Cl-terminated Si(111) (initially one Cl per surface Si) with 7.8 Cl atoms per nm² replaced by F, recoil ejection of F from the surface, kick along the outward normal to the F atom, which has 1 F-Si bond to the surface and is outermost, 1.15 nm² cell at 0 K / r2SCAN molecular dynamics (remark: this method missed its lab check on differences between elements' cohesive energies; from the kinematics of one elastic head-on hit from behind, so not a sputtering threshold) / lowest helium ion kinetic energy that can impart the threshold recoil 11.6 eV / lowest neon ion kinetic energy that can impart the threshold recoil 6.68 eV / lowest argon ion kinetic energy that can impart the threshold recoil 7.64 eV / lowest krypton ion kinetic energy that can impart the threshold recoil 11.1 eV / lowest xenon ion kinetic energy that can impart the threshold recoil 15.1 eV / incident e⁻ energy at the onset of ejection by direct momentum transfer 54.9 keV